r2SCAN on HSE06 geometries predicts that Mo on the Si site in 3C-SiC (3C polytype, charge 0, spin 1, about Td symmetry, nucleus: C with 4 Si at 1.89 Å, 3.62 Å from the atom with the most spin, mean of 12 alike) has a Voronoi spin population of the atom of 0.001 electrons.

r2SCAN ΔSCF on r2SCAN+rVV10 geometries predicts that a Cl atom (in Cl2Ti; bonded to Ti; one of 2 alike) of the adsorbed product of the step TiCl3* → TiCl2* + Cl* (earlier: TiCl4 dissociates at its bond to Cl) on bare Pt(111) surface (adsorbed at an areal density of 0.94/nm²) (remark: not checked against measurements; the program warned about the relaxation's electronic state; the product may have lower forms) has a Cl 2p3/2 binding energy shift relative to Cl bonded to Ti in gas-phase TiCl4 (work function of the adsorbate-free surface added) of -2.34 eV, a Cl 2p3/2 BE shift, initial-state part (adsorbate-free surface WF added, reference: Cl bonded to Ti in gas-phase TiCl4) of -0.18 eV and a Cl 2p3/2 BE shift due to final-state effects, referenced to Cl bound to Ti in TiCl4 vapor (WF of the adsorbate-free surface added to the BE) of -2.16 eV.

HSE06 on r2SCAN+rVV10 geometries predicts that Al0.67Sc0.33N in the wurtzite structure with 4.17% C and 4.17% O anion substitution (unstressed, disorder represented by a single Al32Sc16C2N44O2 quasirandom cell) (remark: this method missed its lab check) has a calculated electronic band gap (counting any defect levels) of 3.67 eV.

rev-vdW-DF2 gives the reaction Zr(cyclo[CCHCHCHCH])(Cp)* → Zr(Cp)* + cyclo[CCHCHCHCH]* on Si-terminated ZrSi2(021) (axes c < a < b) a TS Zr···C distance (bond cleavage) of 3.09 Å, an abs(ν_imag) at the TS, rigid slab of 42 cm⁻¹, a net QTAIM charge on the adsorbate in the transition state of -0.20 e and a ZPE correction to the forward barrier of -0.05 eV.

HSE06 on r2SCAN geometries gives a Zn atom (neighbours O at 1.96, 2.00 and 2.09 Å; nearest metal Zn at 2.75 Å; 2.11 Å from the defect) with the most spin in its sphere at an O vacancy holding one H (charge 0; as H on metal; the missing O was bonded to 4 Zn; nearest metals Zn at 2.0 Å, Zn at 2.0 Å, Zn at 2.1 Å, Zn at 2.3 Å and Zn at 3.5 Å) in amorphous gallium-zinc oxide (1:5 Ga:Zn) (remark: a learned potential made the glass; it may ionize in a larger cell; this form is never the stable one in HSE06) a s-orbital spin population in the atom's PAW sphere of 0.081 electrons, an on-site p spin magnetisation within the PAW radius of 0.056 electrons and a d-projected spin population within the atomic PAW sphere of 0.008 electrons.

rev-vdW-DF2 predicts that HCOOH* → HCOO* + H* on Rh(211) already carrying 5.6 × 10¹⁴ Cl adatoms/cm² (slab cell with a surface area of 1.07 nm²) (remark: this method missed its lab check on clean surfaces' barriers; any barrier to entering the layer is left out) has a TS energy vs. gas-phase reactant of -0.01 eV.

HSE06 gives a Ca–Hf defect pair (Ca_Y–Hf_Y) in C-type Y2O3 (charge +1, spin 1/2, on the Y site with 6 O at a mean 2.28 Å and the Y site with 6 O at a mean 2.28 Å, about C1 symmetry, nucleus: O with 3 Y at 2.30 to 2.53 Å and 1 Ca at 2.51 Å, with the most spin) an oxygen-17 hyperfine interaction tensor eigenvalue closest to zero of 79.4 MHz, a ¹⁷O HFC principal value A_ii (second largest in magnitude) of 80.7 MHz, a ¹⁷O principal hyperfine coupling constant (largest in magnitude) of -268 MHz and a core correction A_1c to the ¹⁷O Fermi-contact hyperfine coupling of 98.9 MHz.

HSE06 on r2SCAN geometries predicts that an O atom (bonded to 1 In and 3 Zn; 2.97 Å from the defect) at an O vacancy holding two H (charge +2; as one H on metal and a hydroxyl; the missing O was bonded to 4 Zn; nearest metals Zn at 1.7 Å, Zn at 2.0 Å, Zn at 2.2 Å, Zn at 2.6 Å and In at 3.1 Å) in amorphous indium-zinc oxide (1:5 In:Zn) (remark: such values missed their lab check; a learned potential made the glass; includes a lasting rearrangement of the glass) has a ¹⁷O NMR quadrupolar coupling parameter C_Q of -1.75 MHz.

BEEF-vdW on rescaled rev-vdW-DF2 geometries predicts that N diffusing inward at the Si-terminated hexagonal MoSi2(10-11) surface (weakest-bound of 4 N adatoms per supercell (5.6 atoms/nm²), from its preferred subsurface site in the top 2.15 Å to its preferred site 2.15 to 4.3 Å below the surface, others still adsorbed) (remark: not checked against measurements; the layer reconstructs the surface, and other reconstructions may be lower; metastable, as a structure with another adatom moved lies lower; a lower route may have been missed) has an overall activation barrier E_a (not ZPE-corrected) of 2.33 eV.

r2SCAN predicts that diffusion of interstitial P in Ti [P6_3/mmc, No. 194] (highest-lying saddle configuration for diffusion in 3D, phosphorus neighboured by 6 Ti, host titanium dislodged from lattice sites) (remark: rough, from a coarse k-mesh) has a V_rel of 17.7 Å³.

r2SCAN gives Pd [Fm-3m, No. 225] (fully relaxed (111)[-1-12] shear deformation) (remark: a lower, probably false magnetic state was set aside; past the first instability in r2SCAN) a strain energy at 10.5% shear strain of 16.8 meV/atom, a strain energy at 14% shear strain of 30.3 meV/atom, a strain energy at 17.5% shear strain of 47.3 meV/atom, a strain energy at 21% shear strain of 66.8 meV/atom, a strain energy at 21.9% shear strain of 71.9 meV/atom and a strain energy at 22.8% shear strain of 77.0 meV/atom.

HSE06 gives C on Al's site next to a vacancy of Al in α-Al2O3 [R-3c] (charge 0, spin 1, about C1 symmetry, nucleus: Al with 6 O at 1.81 to 2.05 Å, 10.75 Å from the atom with the most spin) (remark: the ground state is unsure; the isotropic part lacks core polarization) an isotropic component of the aluminum-27 hyperfine interaction of -10.7 MHz and a ²⁷Al anisotropic hyperfine constant b (A∥ = a + 2b) of 0.46 MHz.

RPBE//rev-vdW-DF2 predicts that H2 adsorbed on ethylbenzene-precovered Ru(10-15) (2.4 PhEt/nm²) (1.69 nm² cell, PhEt: ethylbenzene) (remark: a rough estimate, and no saddle) has an E_pen through the adlayer (relative to the gas phase) of 0.52 eV.

r2SCAN+rVV10 gives ferroelectric orthorhombic (Pca2_1) Hf0.5Zr0.5O2(111) sandwiched between short-circuited Ir(111) electrodes (6 cation planes thick, ordered alloy, fcc Ir strained to fit the film, abrupt single-domain model, polarization counted from cubic fluorite, with 1/2 H added for each outermost cation at its top interface, polarized away from the top interface) (remark: not checked against measurements; includes any change in the interface's reconstruction) an energy change from the stoichiometric interface, relative to H2 at 0 K, uncorrected of -0.42 eV per H added.

PBEsol at r2SCAN's lattice gives a H interstitial defect in zinc-blende ZnS [F-43m, No. 216] (charge +1, C3v symmetry, local vibrational mode: the highest of 4 found about its light atoms, mainly a stretch of S-H) a harmonic vibrational frequency (64-site supercell, single k-point) of 2513 cm⁻¹.

RPBE on r2SCAN geometries predicts that Pd migration by the vacancy mechanism in Nb4N3 [I4/mmm] (on Nb's site, paired with a vacancy of Nb, rich limits set by the pure elements or spontaneous vacancies, ignoring other compounds) (remark: the same calculation in r2SCAN missed its lab check; diffusion in real samples may be far faster) has a Nb-rich activation energy for diffusion via equilibrium vacancies of 4.33 eV and a N-rich activation energy for diffusion via equilibrium vacancies of 2.96 eV.

ωB97M-V/SMD//B3LYP-D4 gives aqueous Si-N bond scission in Si(NH2)3-NH2 (a cluster representing silicon nitride) by H3PO4 in the presence of H3O⁺ (reactants plus 3 explicit H2O, preformed etchant complex conc. 1 M, associative mechanism) (remark: this method missed its lab check; ωB97M-V's Si-N barriers are far below those from measured etch rates) a Gibbs free energy barrier at 25 °C (largest rise from the reactants or any preceding minimum) of 58.8 kJ mol⁻¹ and a common logarithm of the transition-state theory (TST) rate per bond per second with 1 molar pre-associated etchant at 25 °C of 2.5.

HSE06 on r2SCAN geometries predicts that an In atom (neighbours O at 2.05, 2.21 and 2.24 Å; H at 1.85 Å; nearest metal Ga at 3.03 Å; 1.69 Å from the defect) at an O vacancy with one H 2.2 Å away (charge 0; as H on metal; the missing O was bonded to 2 In and 1 Ga; the metals nearest to the vacant site are In at 1.7 Å, Ga at 1.9 Å, In at 2.9 Å, Zn at 3.2 Å and In at 3.4 Å) in a-InGaZnO (In:Ga:Zn = 3:1:1) (remark: a learned potential made the glass; it may ionize in a larger cell; this form is never the stable one in HSE06) has a s-orbital spin population in the atom's PAW sphere of 0.046 electrons, an on-site p spin magnetisation within the PAW radius of 0.042 electrons and a d-projected spin population within the atomic PAW sphere of 0.014 electrons.

r2SCAN on HSE06 geometries gives vanadium on the Ti site in tetragonal SrTiO3 [I4/mcm, No. 140] (charge -1, spin 1, about C1 symmetry, nucleus: O with 1 Ti at 1.85 Å, 1 V at 2.02 Å and 3 Sr at 2.64 to 2.76 Å, 2.02 Å from the atom with the most spin) (remark: some of the distortion may be the host's own) a ¹⁷O nuclear quadrupole coupling e²Qq/h of -1.03 MHz and a Voronoi spin population of the atom of 0.026 electrons.

HSE06 on r2SCAN geometries gives an In atom (bonded to 6 O; 3.68 Å from the defect) at an O vacancy (charge 0; the missing O was bonded to 4 In; nearest metals In at 2.0 Å, In at 2.0 Å, In at 2.5 Å, In at 2.6 Å and In at 3.3 Å) in amorphous indium-zinc oxide (2:1 In:Zn) (remark: such values missed their lab check, which had only other elements; a learned potential made the glass; it may ionize in a larger cell; includes a lasting rearrangement of the glass) a nuclear quadrupole interaction constant C_Q(¹¹⁵In) of -203 MHz.

r2SCAN on r2SCAN+rVV10 geometries predicts that the reaction Si-O + NH3 → Si-NH2 + H-O of one molecule with one Si-O bond in CaMgSi2O6 glass (at one 1.6 Å bond picked as typical, with the attacked Si bonded to 4 O, and the leaving O to 1 Si, 1 Mg and 1 Ca at angles of 118° and 144° to the bond) (remark: barely checked against measurements; a learned potential made the glass; other bonds change too; probably about 0.2 eV too low, to judge by coupled cluster on molecules; the search is unsure in glasses with a metal; includes the molecule's move from another atom, where it may react more easily; leaves out any barrier to the bond's final parting) has a transition-state energy above the molecule's lowest state beside the bond of 1.48 eV.

DD-PBE0 on HSE06 geometries gives a La–Mg defect pair (La_Hf–Mg_Hf) in HfZrO4 [Pc, No. 7] (polar orthorhombic phase, Hf and Zr in alternate (001) planes, charge 0, spin 1/2, about C1 symmetry, nucleus: Zr with 7 O at 2.04 to 2.30 Å, 2.1 Å from the atom with the most spin) (remark: a lower, rearranged state exists; the isotropic part lacks core polarization) a ⁹¹Zr anisotropic hyperfine coupling constant b (A∥ = a + 2b) of 0.55 MHz.

HISS predicts that Co on the Ti site in rutile TiO2 (net spin moment: 4 μB for charge -1, 3 μB for charge -2) (remark: the spin is unsure; depends on the cell's size; such values missed their lab check) has a vertical emission energy for radiative capture of an electron by the defect in charge state -1 of 1.67 eV and a vertical photoionisation energy for electron release from charge state -2 of 3.49 eV.

r2SCAN molecular dynamics predicts that the recoil ejection of F from the surface of clean Si(100)-p(2×2) buckled-dimer surface after addition of 16.9 F atoms per nm² (PKA: outermost F with 1 F–Si bond to the surface, E_PKA = 4.419 eV, direction: outward normal, cell: 1.18 nm², temperature: 0 K, one trajectory) (remark: may be off, as the trajectory didn't conserve energy well) has a change in potential energy ΔU at t = 241.64 fs of 3.55 eV and a change in potential energy ΔU at t = 287.51 fs of 4.05 eV.

HISS predicts that an N dangling bond (backed by two Si) with Se in place of the N near the interface of nitrided SiO2 on Si0.75Ge0.25(110) strained to Si (0.2 Å deep in Si0.75Ge0.25, measured from interface 2) (remark: one site in one model; shallow levels aren't counted) has a stable charge state for E_F from E_V to E_C in Si0.75Ge0.25 of 0.00 e.

HSE06-D3(BJ) on r2SCAN+rVV10 geometries gives an antiparallel bilayer of GaSe-type AlSe on HfSe2 in AbC CbbC stacking (anion positions in capital letters, lowest plane first, strained to remove the lattice mismatch) (remark: not checked against measurements; sensitive to the layer spacing, which this method didn't relax) an energy relative to AbC AccA stacking of 110.23 meV per unit cell.

r2SCAN ΔSCF on r2SCAN+rVV10 geometries gives a Cl atom (bonded to Si; accepting an H bond from O; one of 2 alike) of intact adsorbed SiCl4 on AlN(0001) with OH (θ = 3/4) and H2O (θ = 1/4) coadsorbed on separate top-layer Al atoms (adsorbed at an areal density of 1.00/nm²) (remark: its lab check passed, but had no case like this; the slab has an unscreened polarization field; the surface is metastable, as it has a lower form; partly dissociated, with a bond stretched by over 18%; the slab's own field lowers the top's lines by roughly 0.55 eV against the substrate's; a bond of the surface opens) an E_B(Cl 2p3/2) (adsorbate-free surface E_vac = 0, calibrated to one experimental line) of 204.20 eV.

r2SCAN+rVV10 predicts that the band of the skeletal bend at CH bonded to two C and Ru (mixed with the skeletal bend at Ru bonded to five C and four Ta; bend of CH bonded to two C and Ru; the higher in wavenumber of 2 such; 2 modes per cell) at the reacting site after the step RuCp2 → Ru(C5H5)* + C5H5* on pristine Ta(110) (1.2 nm² per periodic cell) (remark: such values missed their lab check in r2SCAN+rVV10; the product may have lower forms) has an intensity-weighted mean harmonic frequency of 838 cm⁻¹.

r2SCAN molecular dynamics gives the recoil ejection of Ga from the surface of reconstructed β-Ga2O3(010) surface, free of adsorbates (Ga recoil perpendicular to and away from the surface, site 0.29 Å below the outermost atom, 4 Ga–O surface bonds, cell area 1.37 nm², 0 K) (remark: not checked against measurements; it probably comes clear as an ion, and the cost of making it neutral is counted; from the kinematics of one elastic head-on hit from behind, so not a sputtering threshold) a minimum incident He ion energy to reach the recoil threshold of 67.5 eV, a minimum incident Ne ion energy to reach the recoil threshold of 19.9 eV, a minimum incident Ar ion energy to reach the recoil threshold of 15.0 eV, a minimum incident Kr ion energy to reach the recoil threshold of 14.0 eV, a minimum incident Xe ion energy to reach the recoil threshold of 15.3 eV and a critical electron-beam energy for recoil ejection of 332 keV.

RPBE//rev-vdW-DF2 predicts that CH3CH2I* → C2H5* + I* on EtCp-precovered Ir(111) (1.9 EtCp/nm²) (slab cell with a surface area of 1.61 nm²) (remark: the clean surface's cell may differ in width; further bonds break past the saddle) has a transition-state energy relative to that on the clean surface, both referenced to the gas phase of 0.36 eV.

LAK + defect scattering theory predicts that a N–vacancy defect pair (N_i–v_Al) in PdAl [P2_13, No. 198] (remark: not checked against measurements; another form may be the real one) has a dρ_0/dc (c → 0) of 51.5 μΩ cm per at.%.

r2SCAN gives an O atom (bonded to 3 Ga; 2.96 Å from the defect) at an O vacancy (charge 0; the missing O was bonded to 3 Ga; nearest metals Ga at 1.4 Å, Ga at 1.6 Å, Ga at 2.8 Å, Ga at 3.2 Å and Ga at 3.4 Å) in amorphous indium-gallium oxide (1:5 In:Ga) (remark: such values missed their lab check; a learned potential made the glass) a ¹⁷O NMR quadrupolar coupling parameter C_Q of 4.04 MHz and an electric field gradient asymmetry parameter of 0.80.